Calculated properties

Calculations on the recoil ejection of Cl from the surface of initially bare α-Al2O3(0001), then modified (added HCl: 0.7 per nm²) (momentum imparted along the outward normal to the topmost atom, Cl, held to the surface by 1 Cl-Al bond, 1.37 nm² surface cell at 0 K) with r2SCAN yield a Cl–Al internuclear separation for the bond holding it to the surface before the recoil is applied of 2.12 Å, a net Bader charge of the kicked chlorine atom prior to recoil of -0.83 e and an average Bader charge on the bonded Al neighbours prior to recoil of 2.46 e.
With r2SCAN, we obtain for the recoil ejection of Cl from the surface of AlN(0001), with NH2 on three in four of the top Al atoms and NH3 on the rest, then modified (NH2 replaced by Cl: 1.0 per nm²) (Cl knocked outward at 0° to the surface normal, starting 0.22 Å below the highest atom, 1 Cl-Al bond to the substrate, 1.00 nm² supercell at 0 K) a Cl–Al internuclear separation for the bond holding it to the surface before the recoil is applied of 2.25 Å, a net Bader charge of the kicked chlorine atom prior to recoil of -0.81 e and an average Bader charge on the bonded Al neighbours prior to recoil of 2.39 e.